Computed values

As measured, Ti2O3 (corundum, R-3c) has a band gap of 0.1 eV (approximate, low-temperature insulating phase). Ti₂O₃ (No. 71) (bands: r2scan, kelvin: 600) was studied in r2SCAN+DMFT on the frontier bands at 600 K, paramagnetic, where its gap of the paramagnet by DMFT on the frontier bands equals 0.00 eV and its lasting local moment by DMFT on the frontier bands equals 0.30 μB.